Computed values

Task: estimate the TPSS result for the (11-20) facet of rhombohedral InGaZnO4 in R3m (5.0 Å film) (remark: doubtful: the cells may differ in a second way, such as a distortion that only some of them made, so their differences needn't come from the stated change).
Answer: calculated min. direct gap 1.363 eV
In the lab, bulk InGaZnO4 (R-3m) shows a band gap of 3.5 eV (single crystal).